Calculated properties

* free-standing cubic (P-43m) HfO2(111) slab with 5 cation layers, 2 × (O → NH) per face per cell, cell area 44 Å²: PBEsol on r2SCAN+rVV10 geometries (remark: not checked against measurements; the film left that phase as it relaxed, and what it became depends on the search; the bare film was held to its symmetry) energy change from the bare film (per O replaced by NH, taking up NH3 and giving off H2O, negative if favorable) 0.810 eV